DFT results

* MgZn3Se4 in P-43m, Nb on Mg's site, an ordered alloy: r2SCAN distance from the Nb atom to its nearest neighbour, Se (charge +3) 2.43 Å, displacement of the Nb atom from the lattice site (charge +3) 0.02 Å, distance from the Nb atom to its nearest neighbour, Se (charge +2) 2.49 Å, displacement of the Nb atom from the lattice site (charge +2) 0.01 Å, distance from the Nb atom to its nearest neighbour, Se (charge +1) 2.55 Å, displacement of the Nb atom from the lattice site (charge +1) 0.01 Å